Calculated properties

When trigonal Cs2LaAgI6 [P-3m1] is calculated with r2SCAN+D4, the E_form is -1.7 eV atom⁻¹. We ran TASK on tetragonal NaLiGa2Se4 [I-4] and found that its CBM effective mass is 0.46 mₑ. We ran HSE06 on Na2PdH4 [I4/mmm] and found that its cell volume per atom is 13 Å³/atom. When PtN2 [Pa-3] is calculated with HSE06, the theoretical bandgap energy is 2.5 eV. When tetragonal TiVSi [P4/nmm] (-1% [100] uniaxial strain) is calculated with HSE06 (remark: without LO-TO splitting), the ω_max(Γ) is 418 1/cm. We ran HSE06 on trigonal NaLiPdF6 [P312] and found that its theoretical smallest valence-to-conduction band gap at the same k-point is 4.466 eV. When NbV3Ni8 [Immm] (-0.5% biaxial strain in the (001) plane) is calculated with r²SCAN (remark: without LO-TO splitting), the ω_max(Γ) is 291 1/cm. When Li2SnI6 [R-3] is calculated with LDA, the E_form is -1.2 eV atom⁻¹. We ran PBEsol on tetragonal CdCo3Al2 [P4/mmm] and found that its DOS within ~0.2 eV of EF is 0.529 states/eV per atom, its arithmetic mean of the Voigt and Reuss shear moduli is 94.97 GPa, its modulus of elasticity (Hill average) is 240.9 GPa, its second-order elastic constant C11 is 274.4 GPa, its second-order elastic constant C12 is 113.6 GPa and its second-order elastic constant C13 is 138.0 GPa. We ran PBEsol on orthorhombic Nb2VAu [Ama2] and found that its cell volume per atom is 16 Å³/atom. We ran PET-OMAD-S (machine-learned potential) on orthorhombic IrAl7 [Pmmm] and found that its cell volume per atom is 15 Å³/atom. When tetragonal Rb2TeO2F4 [I4/m] (-1.6% [001] uniaxial strain) is calculated with r²SCAN, the static εr is 5.